Relaxed structures from a DFT study of these cases, among others:
- a bilayer of WSiGeN4 (N-Si-N-W-N-Ge-N from the bottom) on MoSi2N4 in AbBcBbA BaAcAaB stacking; sites lettered from the bottom, anions in capitals, strained to a common lattice
- a bilayer of WSiGeN4 (N-Si-N-W-N-Ge-N from the bottom) on MoSi2N4 in AbBcBbA CbBaBbC stacking; sites lettered from the bottom, anions in capitals, strained to a common lattice
- a bilayer of WSiGeN4 (N-Si-N-W-N-Ge-N from the bottom) on MoSi2N4 midway between AbBcBbA BaAcAaB and AbBcBbA CbBaBbC stacking; sites lettered from the bottom, anions in capitals, strained to a common lattice
- a bilayer of WSiGeN4 (N-Si-N-W-N-Ge-N from the bottom) on MoSi2N4 in AbBcBbA AcCbCcA stacking; sites lettered from the bottom, anions in capitals, strained to a common lattice
- a bilayer of WSiGeN4 (N-Si-N-W-N-Ge-N from the bottom) on MoSi2N4 sliding from AbBcBbA BaAcAaB to AbBcBbA CbBaBbC stacking; sites lettered from the bottom, anions in capitals, strained to a common lattice
- a bilayer of WSiGeN4 (N-Si-N-W-N-Ge-N from the bottom) on MoSi2N4 with its upper layer shifted 1/6 of the cell's long diagonal from AbBcBbA AcCbCcA stacking; sites lettered from the bottom, anions in capitals, strained to a common lattice
- a bilayer of WSiGeN4 (N-Si-N-W-N-Ge-N from the bottom) on MoSi2N4 with its upper layer shifted 5/12 of the cell's long diagonal from AbBcBbA AcCbCcA stacking; sites lettered from the bottom, anions in capitals, strained to a common lattice
- a bilayer of WSiGeN4 (N-Si-N-W-N-Ge-N from the bottom) on MoSi2N4 with its upper layer shifted 7/12 of the cell's long diagonal from AbBcBbA AcCbCcA stacking; sites lettered from the bottom, anions in capitals, strained to a common lattice

They can include metastable forms, forms that only their symmetry keeps from distorting, and reference structures, such as a clean host or a free molecule. Many lattices were held, and may come from another functional.

A free-standing sheet (1 Ge, 1 Mo, 8 N, 3 Si and 1 W atoms), relaxed in r2SCAN+rVV10:
14
Lattice="2.5262 -1.4585 0 2.5262 1.4585 0 0 0 32" pbc="T T F"
N 0 0 7.197
Si 1.684 0 7.682
N 1.684 0 9.418
Mo 3.368 0 10.657
N 1.684 0 11.896
Si 1.684 0 13.632
N 0 0 14.116
N 0 0 17.603
Si 3.368 0 18.084
N 3.368 0 19.819
W 1.684 0 21.068
N 3.368 0 22.312
Ge 3.368 0 24.162
N 0 0 24.803

A free-standing sheet (1 Ge, 1 Mo, 8 N, 3 Si and 1 W atoms), relaxed in r2SCAN+rVV10 with the layers' lateral shift held:
14
Lattice="2.5262 -1.4585 0 2.5262 1.4585 0 0 0 32" pbc="T T F"
N 0.011 0 7.329
Si 1.695 0 7.813
N 1.689 0 9.549
Mo 3.371 0 10.789
N 1.684 0 12.028
Si 1.67 0 13.764
N 5.036 0 14.246
N 0.857 0 17.472
Si 4.224 0 17.953
N 4.211 0 19.688
W 2.524 0 20.936
N 4.206 0 22.181
Ge 4.199 0 24.03
N 0.831 0 24.672

A free-standing sheet (1 Ge, 1 Mo, 8 N, 3 Si and 1 W atoms), relaxed in r2SCAN+rVV10:
14
Lattice="2.5262 -1.4585 0 2.5262 1.4585 0 0 0 32" pbc="T T F"
N 0 0 7.503
Si 1.684 0 7.987
N 1.684 0 9.723
Mo 3.368 0 10.963
N 1.684 0 12.202
Si 1.684 0 13.937
N 0 0 14.418
N 1.684 0 17.301
Si 0 0 17.779
N 0 0 19.514
W 3.368 0 20.763
N 0 0 22.007
Ge 0 0 23.856
N 1.684 0 24.498

A free-standing sheet (1 Ge, 1 Mo, 8 N, 3 Si and 1 W atoms), relaxed in r2SCAN+rVV10 with the layers' lateral shift held:
14
Lattice="2.5262 -1.4585 0 2.5262 1.4585 0 0 0 32" pbc="T T F"
N 5.044 0 7.461
Si 1.675 0 7.946
N 1.68 0 9.682
Mo 3.366 0 10.921
N 1.684 0 12.16
Si 1.696 0 13.896
N 0.012 0 14.377
N 2.094 0 17.341
Si 0.41 0 17.821
N 0.421 0 19.556
W 3.791 0 20.804
N 0.424 0 22.048
Ge 0.43 0 23.898
N 2.114 0 24.539

A free-standing sheet (1 Ge, 1 Mo, 8 N, 3 Si and 1 W atoms), relaxed in r2SCAN+rVV10 with the layers' lateral shift held:
14
Lattice="2.5262 -1.4585 0 2.5262 1.4585 0 0 0 32" pbc="T T F"
N 5.047 0 7.397
Si 1.679 0 7.882
N 1.682 0 9.618
Mo 3.367 0 10.858
N 1.684 0 12.097
Si 1.692 0 13.832
N 0.008 0 14.315
N 2.519 0 17.403
Si 0.835 0 17.884
N 0.842 0 19.619
W 4.212 0 20.867
N 0.844 0 22.112
Ge 0.848 0 23.961
N 2.532 0 24.603

A free-standing sheet (1 Ge, 1 Mo, 8 N, 3 Si and 1 W atoms), relaxed in r2SCAN+rVV10 with the layers' lateral shift held:
14
Lattice="2.5262 -1.4585 0 2.5262 1.4585 0 0 0 32" pbc="T T F"
N 5.052 0 7.374
Si 1.683 0 7.858
N 1.684 0 9.594
Mo 3.368 0 10.834
N 1.684 0 12.073
Si 1.686 0 13.808
N 0.001 0 14.292
N 2.946 0 17.426
Si 1.262 0 17.908
N 1.263 0 19.643
W 4.632 0 20.891
N 1.264 0 22.136
Ge 1.264 0 23.985
N 2.948 0 24.627

A free-standing sheet (1 Ge, 1 Mo, 8 N, 3 Si and 1 W atoms), relaxed in r2SCAN+rVV10:
14
Lattice="2.5262 -1.4585 0 2.5262 1.4585 0 0 0 32" pbc="T T F"
N 0 0 7.376
Si 1.684 0 7.861
N 1.684 0 9.597
Mo 3.368 0 10.836
N 1.684 0 12.076
Si 1.684 0 13.811
N 0 0 14.295
N 3.368 0 17.423
Si 1.684 0 17.905
N 1.684 0 19.64
W 0 0 20.889
N 1.684 0 22.133
Ge 1.684 0 23.982
N 3.368 0 24.624

A free-standing sheet (1 Ge, 1 Mo, 8 N, 3 Si and 1 W atoms), relaxed in r2SCAN+rVV10 with the layers' lateral shift held:
14
Lattice="2.5262 -1.4585 0 2.5262 1.4585 0 0 0 32" pbc="T T F"
N 5.046 0 7.293
Si 1.678 0 7.778
N 1.681 0 9.514
Mo 3.367 0 10.754
N 1.684 0 11.993
Si 1.691 0 13.729
N 0.009 0 14.212
N 4.202 0 17.506
Si 2.519 0 17.988
N 2.526 0 19.723
W 0.843 0 20.972
N 2.528 0 22.216
Ge 2.532 0 24.065
N 4.217 0 24.707

A free-standing sheet (1 Ge, 1 Mo, 8 N, 3 Si and 1 W atoms), relaxed in rev-vdW-DF2:
14
Lattice="2.5377 -1.4652 0 2.5377 1.4652 0 0 0 32" pbc="T T F"
N 0 0 7.162
Si 1.692 0 7.653
N 1.692 0 9.399
Mo 3.384 0 10.638
N 1.692 0 11.876
Si 1.692 0 13.623
N 0 0 14.113
N 0 0 17.591
Si 3.384 0 18.08
N 3.384 0 19.826
W 1.692 0 21.074
N 3.384 0 22.319
Ge 3.384 0 24.182
N 0 0 24.838

A free-standing sheet (1 Ge, 1 Mo, 8 N, 3 Si and 1 W atoms), relaxed in rev-vdW-DF2 with the layers' lateral shift held:
14
Lattice="2.5377 -1.4652 0 2.5377 1.4652 0 0 0 32" pbc="T T F"
N 0.011 0 7.289
Si 1.703 0 7.78
N 1.697 0 9.526
Mo 3.387 0 10.765
N 1.692 0 12.003
Si 1.678 0 13.749
N 5.06 0 14.239
N 0.862 0 17.465
Si 4.244 0 17.953
N 4.23 0 19.699
W 2.536 0 20.948
N 4.226 0 22.192
Ge 4.216 0 24.055
N 0.832 0 24.711

A free-standing sheet (1 Ge, 1 Mo, 8 N, 3 Si and 1 W atoms), relaxed in rev-vdW-DF2:
14
Lattice="2.5377 -1.4652 0 2.5377 1.4652 0 0 0 32" pbc="T T F"
N 0 0 7.466
Si 1.692 0 7.957
N 1.692 0 9.703
Mo 3.384 0 10.942
N 1.692 0 12.18
Si 1.692 0 13.926
N 0 0 14.414
N 1.692 0 17.29
Si 0 0 17.776
N 0 0 19.522
W 3.384 0 20.771
N 0 0 22.015
Ge 0 0 23.878
N 1.692 0 24.534

A free-standing sheet (1 Ge, 1 Mo, 8 N, 3 Si and 1 W atoms), relaxed in rev-vdW-DF2 with the layers' lateral shift held:
14
Lattice="2.5377 -1.4652 0 2.5377 1.4652 0 0 0 32" pbc="T T F"
N 5.066 0 7.423
Si 1.683 0 7.914
N 1.688 0 9.66
Mo 3.381 0 10.899
N 1.692 0 12.137
Si 1.704 0 13.883
N 0.013 0 14.372
N 2.102 0 17.332
Si 0.411 0 17.819
N 0.422 0 19.565
W 3.808 0 20.814
N 0.426 0 22.058
Ge 0.434 0 23.921
N 2.126 0 24.577

A free-standing sheet (1 Ge, 1 Mo, 8 N, 3 Si and 1 W atoms), relaxed in rev-vdW-DF2 with the layers' lateral shift held:
14
Lattice="2.5377 -1.4652 0 2.5377 1.4652 0 0 0 32" pbc="T T F"
N 5.07 0 7.356
Si 1.686 0 7.847
N 1.689 0 9.594
Mo 3.382 0 10.832
N 1.692 0 12.07
Si 1.7 0 13.817
N 0.008 0 14.307
N 2.529 0 17.397
Si 0.838 0 17.886
N 0.846 0 19.631
W 4.231 0 20.88
N 0.848 0 22.125
Ge 0.853 0 23.988
N 2.545 0 24.644

A free-standing sheet (1 Ge, 1 Mo, 8 N, 3 Si and 1 W atoms), relaxed in rev-vdW-DF2 with the layers' lateral shift held:
14
Lattice="2.5377 -1.4652 0 2.5377 1.4652 0 0 0 32" pbc="T T F"
N 5.074 0 7.333
Si 1.691 0 7.824
N 1.691 0 9.57
Mo 3.383 0 10.809
N 1.692 0 12.047
Si 1.694 0 13.793
N 0.001 0 14.284
N 2.959 0 17.42
Si 1.267 0 17.909
N 1.269 0 19.655
W 4.653 0 20.904
N 1.269 0 22.148
Ge 1.27 0 24.011
N 2.962 0 24.667

A free-standing sheet (1 Ge, 1 Mo, 8 N, 3 Si and 1 W atoms), relaxed in rev-vdW-DF2:
14
Lattice="2.5377 -1.4652 0 2.5377 1.4652 0 0 0 32" pbc="T T F"
N 0 0 7.336
Si 1.692 0 7.827
N 1.692 0 9.573
Mo 3.384 0 10.811
N 1.692 0 12.05
Si 1.692 0 13.796
N 0 0 14.287
N 3.384 0 17.417
Si 1.692 0 17.906
N 1.692 0 19.652
W 0 0 20.901
N 1.692 0 22.145
Ge 1.692 0 24.008
N 3.384 0 24.664

A free-standing sheet (1 Ge, 1 Mo, 8 N, 3 Si and 1 W atoms), relaxed in rev-vdW-DF2 with the layers' lateral shift held:
14
Lattice="2.5377 -1.4652 0 2.5377 1.4652 0 0 0 32" pbc="T T F"
N 5.07 0 7.253
Si 1.686 0 7.744
N 1.689 0 9.49
Mo 3.382 0 10.729
N 1.692 0 11.967
Si 1.699 0 13.713
N 0.008 0 14.204
N 4.221 0 17.5
Si 2.531 0 17.989
N 2.537 0 19.735
W 0.847 0 20.984
N 2.539 0 22.228
Ge 2.545 0 24.091
N 4.236 0 24.747

A free-standing sheet (1 Ge, 1 Mo, 8 N, 3 Si and 1 W atoms), relaxed in optB86b-vdW:
14
Lattice="2.5369 -1.4647 0 2.5369 1.4647 0 0 0 32" pbc="T T F"
N 0 0 7.164
Si 1.691 0 7.657
N 1.691 0 9.404
Mo 3.382 0 10.643
N 1.691 0 11.881
Si 1.691 0 13.628
N 0 0 14.122
N 0 0 17.585
Si 3.382 0 18.077
N 3.382 0 19.823
W 1.691 0 21.072
N 3.382 0 22.317
Ge 3.382 0 24.179
N 0 0 24.836

A free-standing sheet (1 Ge, 1 Mo, 8 N, 3 Si and 1 W atoms), relaxed in optB86b-vdW with the layers' lateral shift held:
14
Lattice="2.5369 -1.4647 0 2.5369 1.4647 0 0 0 32" pbc="T T F"
N 0.011 0 7.289
Si 1.703 0 7.782
N 1.696 0 9.529
Mo 3.385 0 10.768
N 1.691 0 12.006
Si 1.677 0 13.753
N 5.057 0 14.246
N 0.862 0 17.461
Si 4.243 0 17.952
N 4.229 0 19.698
W 2.535 0 20.947
N 4.225 0 22.192
Ge 4.214 0 24.054
N 0.832 0 24.711

A free-standing sheet (1 Ge, 1 Mo, 8 N, 3 Si and 1 W atoms), relaxed in optB86b-vdW:
14
Lattice="2.5369 -1.4647 0 2.5369 1.4647 0 0 0 32" pbc="T T F"
N 0 0 7.464
Si 1.691 0 7.958
N 1.691 0 9.705
Mo 3.382 0 10.943
N 1.691 0 12.182
Si 1.691 0 13.928
N 0 0 14.418
N 1.691 0 17.288
Si 0 0 17.776
N 0 0 19.523
W 3.382 0 20.772
N 0 0 22.017
Ge 0 0 23.878
N 1.691 0 24.536

A free-standing sheet (1 Ge, 1 Mo, 8 N, 3 Si and 1 W atoms), relaxed in optB86b-vdW with the layers' lateral shift held:
14
Lattice="2.5369 -1.4647 0 2.5369 1.4647 0 0 0 32" pbc="T T F"
N 5.065 0 7.421
Si 1.682 0 7.915
N 1.687 0 9.662
Mo 3.38 0 10.9
N 1.691 0 12.139
Si 1.703 0 13.886
N 0.013 0 14.377
N 2.101 0 17.33
Si 0.41 0 17.819
N 0.422 0 19.565
W 3.807 0 20.815
N 0.426 0 22.059
Ge 0.434 0 23.921
N 2.125 0 24.579

A free-standing sheet (1 Ge, 1 Mo, 8 N, 3 Si and 1 W atoms), relaxed in optB86b-vdW with the layers' lateral shift held:
14
Lattice="2.5369 -1.4647 0 2.5369 1.4647 0 0 0 32" pbc="T T F"
N 5.068 0 7.355
Si 1.685 0 7.849
N 1.689 0 9.596
Mo 3.381 0 10.834
N 1.691 0 12.073
Si 1.699 0 13.82
N 0.008 0 14.313
N 2.528 0 17.394
Si 0.837 0 17.885
N 0.845 0 19.631
W 4.229 0 20.881
N 0.848 0 22.126
Ge 0.853 0 23.987
N 2.544 0 24.645

A free-standing sheet (1 Ge, 1 Mo, 8 N, 3 Si and 1 W atoms), relaxed in optB86b-vdW with the layers' lateral shift held:
14
Lattice="2.5369 -1.4647 0 2.5369 1.4647 0 0 0 32" pbc="T T F"
N 5.073 0 7.333
Si 1.69 0 7.826
N 1.691 0 9.573
Mo 3.382 0 10.812
N 1.691 0 12.05
Si 1.693 0 13.797
N 0.001 0 14.291
N 2.958 0 17.416
Si 1.267 0 17.908
N 1.269 0 19.654
W 4.651 0 20.903
N 1.269 0 22.148
Ge 1.27 0 24.01
N 2.961 0 24.667

A free-standing sheet (1 Ge, 1 Mo, 8 N, 3 Si and 1 W atoms), relaxed in optB86b-vdW:
14
Lattice="2.5369 -1.4647 0 2.5369 1.4647 0 0 0 32" pbc="T T F"
N 0 0 7.336
Si 1.691 0 7.829
N 1.691 0 9.576
Mo 3.382 0 10.815
N 1.691 0 12.053
Si 1.691 0 13.8
N 0 0 14.294
N 3.382 0 17.413
Si 1.691 0 17.905
N 1.691 0 19.651
W 0 0 20.9
N 1.691 0 22.145
Ge 1.691 0 24.007
N 3.382 0 24.664

A free-standing sheet (1 Ge, 1 Mo, 8 N, 3 Si and 1 W atoms), relaxed in optB86b-vdW with the layers' lateral shift held:
14
Lattice="2.5369 -1.4647 0 2.5369 1.4647 0 0 0 32" pbc="T T F"
N 5.068 0 7.254
Si 1.685 0 7.747
N 1.689 0 9.494
Mo 3.381 0 10.733
N 1.691 0 11.971
Si 1.698 0 13.718
N 0.008 0 14.212
N 4.219 0 17.495
Si 2.529 0 17.987
N 2.536 0 19.733
W 0.846 0 20.982
N 2.539 0 22.227
Ge 2.544 0 24.089
N 4.236 0 24.746

A free-standing sheet (1 Ge, 1 Mo, 8 N, 3 Si and 1 W atoms), relaxed in LDA:
14
Lattice="2.5156 -1.4524 0 2.5156 1.4524 0 0 0 32" pbc="T T F"
N 0 0 7.167
Si 1.677 0 7.651
N 1.677 0 9.385
Mo 3.354 0 10.608
N 1.677 0 11.831
Si 1.677 0 13.565
N 0 0 14.049
N 0 0 17.669
Si 3.354 0 18.151
N 3.354 0 19.884
W 1.677 0 21.119
N 3.354 0 22.351
Ge 3.354 0 24.195
N 0 0 24.833

A free-standing sheet (1 Ge, 1 Mo, 8 N, 3 Si and 1 W atoms), relaxed in LDA with the layers' lateral shift held:
14
Lattice="2.5156 -1.4524 0 2.5156 1.4524 0 0 0 32" pbc="T T F"
N 0.008 0 7.334
Si 1.685 0 7.818
N 1.681 0 9.552
Mo 3.356 0 10.775
N 1.677 0 11.999
Si 1.666 0 13.733
N 5.019 0 14.216
N 0.851 0 17.502
Si 4.204 0 17.984
N 4.194 0 19.717
W 2.514 0 20.952
N 4.19 0 22.183
Ge 4.182 0 24.027
N 0.828 0 24.666

A free-standing sheet (1 Ge, 1 Mo, 8 N, 3 Si and 1 W atoms), relaxed in LDA:
14
Lattice="2.5156 -1.4524 0 2.5156 1.4524 0 0 0 32" pbc="T T F"
N 0 0 7.566
Si 1.677 0 8.05
N 1.677 0 9.784
Mo 3.354 0 11.007
N 1.677 0 12.23
Si 1.677 0 13.964
N 0 0 14.444
N 1.677 0 17.274
Si 0 0 17.752
N 0 0 19.485
W 3.354 0 20.72
N 0 0 21.952
Ge 0 0 23.796
N 1.677 0 24.434

A free-standing sheet (1 Ge, 1 Mo, 8 N, 3 Si and 1 W atoms), relaxed in LDA with the layers' lateral shift held:
14
Lattice="2.5156 -1.4524 0 2.5156 1.4524 0 0 0 32" pbc="T T F"
N 5.022 0 7.511
Si 1.668 0 7.995
N 1.673 0 9.729
Mo 3.352 0 10.953
N 1.677 0 12.176
Si 1.689 0 13.91
N 0.013 0 14.391
N 2.083 0 17.327
Si 0.407 0 17.806
N 0.419 0 19.54
W 3.775 0 20.775
N 0.422 0 22.006
Ge 0.43 0 23.85
N 2.107 0 24.489

A free-standing sheet (1 Ge, 1 Mo, 8 N, 3 Si and 1 W atoms), relaxed in LDA with the layers' lateral shift held:
14
Lattice="2.5156 -1.4524 0 2.5156 1.4524 0 0 0 32" pbc="T T F"
N 5.025 0 7.421
Si 1.671 0 7.905
N 1.674 0 9.639
Mo 3.353 0 10.863
N 1.677 0 12.086
Si 1.685 0 13.82
N 0.008 0 14.303
N 2.507 0 17.415
Si 0.83 0 17.896
N 0.838 0 19.63
W 4.194 0 20.865
N 0.84 0 22.096
Ge 0.846 0 23.94
N 2.523 0 24.579

A free-standing sheet (1 Ge, 1 Mo, 8 N, 3 Si and 1 W atoms), relaxed in LDA with the layers' lateral shift held:
14
Lattice="2.5156 -1.4524 0 2.5156 1.4524 0 0 0 32" pbc="T T F"
N 5.03 0 7.382
Si 1.676 0 7.866
N 1.676 0 9.6
Mo 3.354 0 10.823
N 1.677 0 12.047
Si 1.679 0 13.78
N 0.002 0 14.264
N 2.933 0 17.454
Si 1.256 0 17.936
N 1.258 0 19.669
W 4.612 0 20.904
N 1.258 0 22.136
Ge 1.259 0 23.979
N 2.936 0 24.618

A free-standing sheet (1 Ge, 1 Mo, 8 N, 3 Si and 1 W atoms), relaxed in LDA:
14
Lattice="2.5156 -1.4524 0 2.5156 1.4524 0 0 0 32" pbc="T T F"
N 0 0 7.383
Si 1.677 0 7.867
N 1.677 0 9.601
Mo 3.354 0 10.824
N 1.677 0 12.047
Si 1.677 0 13.781
N 0 0 14.265
N 3.354 0 17.453
Si 1.677 0 17.935
N 1.677 0 19.668
W 0 0 20.903
N 1.677 0 22.135
Ge 1.677 0 23.979
N 3.354 0 24.618

A free-standing sheet (1 Ge, 1 Mo, 8 N, 3 Si and 1 W atoms), relaxed in LDA with the layers' lateral shift held:
14
Lattice="2.5156 -1.4524 0 2.5156 1.4524 0 0 0 32" pbc="T T F"
N 5.028 0 7.285
Si 1.674 0 7.769
N 1.676 0 9.503
Mo 3.353 0 10.726
N 1.677 0 11.949
Si 1.681 0 13.683
N 0.005 0 14.167
N 4.187 0 17.551
Si 2.511 0 18.033
N 2.515 0 19.766
W 0.839 0 21.001
N 2.517 0 22.233
Ge 2.52 0 24.077
N 4.197 0 24.716

A free-standing sheet (1 Ge, 1 Mo, 8 N, 3 Si and 1 W atoms), relaxed in r2SCAN+rVV10 with the layers' lateral shift held:
14
Lattice="2.5262 -1.4585 0 2.5262 1.4585 0 0 0 32" pbc="T T F"
N 2.522 1.45 7.367
Si 1.68 -0.009 7.851
N 1.682 -0.004 9.587
Mo 3.367 -0.002 10.827
N 1.684 0 12.066
Si 1.69 0.011 13.801
N 2.532 -1.446 14.284
N 2.521 0.353 17.434
Si 0.837 0.354 17.915
N 0.842 0.364 19.65
W 4.211 0.366 20.898
N 0.844 0.368 22.143
Ge 0.846 0.374 23.992
N 2.531 0.374 24.634
